[MS-PBEl] Pt9Zn2Sn (No. 123): density of electronic states g(E) within roughly 0.4 eV on either side of the Fermi level = 0.665 states/eV per atom
[rVV10] thallium oxychloride (No. 59), 2D sheet, 2-layer-thick film: electron affinity = 7.0 eV
[MS-B86bl] (11-20) Pt3NiAl5 surface (No. 156), 8.3 Å thick film: density of electronic states g(E) within roughly 0.2 eV on either side of the Fermi level = 0.555 states/eV per atom
[PBEsol+DMFT] (100) LaRhNiGa2 surface (No. 129), 4.3 Å thick film: largest local d moment surviving at long times in the paramagnet = 0.057 Bohr magnetons, largest instantaneous d-shell moment m_inst = 1.193 Bohr magnetons, quasiparticle mass enhancement 1/Z = 1.142
[DFT-r2SCAN] La2Pt3AuAl4 (No. 115), La_i⁰ center, 40-atom simulation cell: density of electronic states g(E) within roughly 0.4 eV on either side of the Fermi level = 0.513 states/eV per atom
[DFT (LDA)] Ti4CO5 (No. 12): volume = 10 A^3/atom
[rev-vdW-DF2] Au3Cu2Zn3 (No. 189), Ga_Au center, 1/9 substitution (remark: doubtful: it includes the strain energy of another functional's geometry): substitution energy = 0.3 eV
[Stillinger-Weber (force field)] (10-10) CdZn2S2Se surface (No. 186), 10.3 Å thick film: γ_surf = 0.9 J/m2
[DFT-r2SCAN] CaRuPb2O6 (P21/c): density of electronic states g(E) within roughly 0.4 eV on either side of the Fermi level = 0.216 states/eV per atom, spin polarization P close to the Fermi level = 69.69 %, maximum atom-resolved spin moment = 1.585 Bohr magnetons
[DFT-r2SCAN] Ti4Fe3Pd (No. 123), Va_Fe⁰ center (site 2 of 3), 32-atom simulation cell (remark: doubtful): average outward relaxation of the first-neighbor shell around the defect = -0.015 Å, maximum host-atom displacement = 0.029 Å
[PET-MAD-S 1.6 (machine-learned potential)] TaWGe2Si2 (No. 123), Va_Ge⁰ center, vs. pure elements, 24 atoms/cell: E_form = 1.6 eV
[DFT-PBEsol] ordered ZnSn0.5Si0.5As2 (No. 82), Ge_Si center, 1/4 substitution: theoretical largest spacing between adjacent energy levels near the Fermi level = 0.371 eV, theoretical energy separation between the highest filled and lowest empty states = 0.371 eV
[mBEEF] HfTa2Ge2 (No. 127), Sb_Ge center, 1/12 substitution: density of electronic states g(E) within roughly 0.4 eV on either side of the Fermi level = 0.413 states/eV per atom
[DFT-r2SCAN] AgZn2InTe4 (No. 121), Pb_In center, 1/4 substitution: lattice parameter a = 6.333 Å, lattice parameter c = 12.65 Å, mean distance between the dopant and its 4 nearest neighbours = 2.990 Å, relative variation of the volume per atom = 1.328 %
[DFT-r2SCAN] Lu4Se3S (Pm-3m): density of electronic states g(E) within roughly 0.4 eV on either side of the Fermi level = 0.414 states/eV per atom, alloy formation enthalpy from the Fm-3m parent compounds LuS and LuSe = 20.32 meV per atom
[optB88-vdW] In2Al3GaAs4Sb2 (No. 1) (remark: doubtful: it includes the strain energy of another functional's geometry): enthalpy of formation = -0.3 eV atom⁻¹